Crystal  System  Theory  Remark  log10(k/s⁻¹) from the adsorbed state at 250 °C
amorphous SiO2 film surface with an areal OH density of 4.1/nm²  reaction O-[C3H9Si]* + HfCl4 → O-HfCl3* + [C3H9Si]Cl at a full inhibitor layer of (dimethylamino)trimethylsilane (bound by SiMe3(NMe2) + H* → SiC3H9* + C2H7N; 2.8 per nm²), 1.45 nm² cell, gas at 10 Pa  transition-state theory on optB88-vdW//r2SCAN+rVV10  not checked against measurements; one patch of a glass that a learned potential made; the slab has a lower form; with estimated vibrations  -2.4